Computed values

NaAuPb (space group Fmmm, no. 69); PBEsol; bulk modulus: 42 GPa
Ru, (0001) surface slab, thickness of about 11 Å, with substitution of the outermost Ru by Pt; BLYP; calculated band gap: 0.00 eV
In2SeS (space group P63mc), Ga substituting for In (next to 1 In and 3 Se), 1 in 16; BLYP+D3; calculated widest gap near the Fermi level: 0.593 eV; calculated gap between filled and empty levels: 0.593 eV
Ca2NH (space group P-3m1, no. 164); HSE06; calculated band gap: 2.52 eV
ordered Hf0.5Ti0.5GeSi(100) surface (space group C2, no. 5), slab thickness = 4.3 Å; PBEsol; density of states within about 0.2 eV of the Fermi level: 0.621 states/eV per atom
AlBSb2 (space group R3m, no. 160), Zn substituting for B, 1 in every 7 substituted; r²SCAN; density of states within about 0.4 eV of the Fermi level: 0.144 states/eV per atom
LiCu2Cd(10-10) surface (space group P63/mmc, no. 194), slab thickness = 11.0 Å; PBE; work function: 4.07 eV
cinnabar-type HgSe, neutral antisite Se on the Hg sublattice, 24-atom simulation cell; PBEsol; mean outward shift of the defect site's first shell of neighbours: 0.150 Å; largest shift of a host atom: 0.435 Å
InGaAlAs3(010) surface (space group Cm, no. 8), slab thickness = 8.2 Å; PBEsol; mean distance to the nearest neighbour: 2.477 Å; distance between the film's outermost nuclei: 6.793 Å; shortest distance between two atoms: 2.435 Å
4H-ZnSe(10-10) surface (space group P63mc, no. 186), slab thickness = 10.3 Å; HSE06@PBE; ionization potential: 6.24 eV [experiment: ZnSe (F-43m): ionisation energy 6.76 eV]
PdNiGe2 (space group P21/m); AM05 (remark: doubtful: it includes the strain energy of another functional's geometry); formation energy: -0.44 eV/atom
MgSiTe3 (space group R3m, no. 160), Bi substituting for Si, 1 in every 7 substituted; rVV10; density of states within about 0.4 eV of the Fermi level: 0.603 states/eV per atom